{"formula": "MgHo4S7", "sg": "Cm", "case": "element: S, site: S7", "xc": "BSE on r2SCAN", "BSE core-exciton binding energy of the first S K-edge peak [eV]": -4.6, "linear dichroism at the S 1s absorption edge [Mb]": 0.15}
{"formula": "Bi4CaS7", "sg": "C2/m", "case": "element: S", "xc": "BSE on r2SCAN", "BSE core-exciton binding energy of the first S K-edge peak [eV]": -0.7, "linear dichroism at the S 1s absorption edge [Mb]": 0.44}